DFT results

DFT-r2SCAN predicts that Na3Ca2ReO6 (C2/m) has an effective electron mass in the b direction of 16 m0 and an electron effective mass along a direction 6° from the reciprocal axis c* of 17 m0. r2SCAN+rVV10 gives C17H13N3O2S (P-1, no. 2) a number of electrons in occupied 2p states per N atom of 3.5, an occupied N 2p band centre relative to the VBM of -3.68 eV, a number of electrons in occupied 3p states per S atom of 3.9 and an occupied S 3p band centre relative to the VBM of -2.34 eV.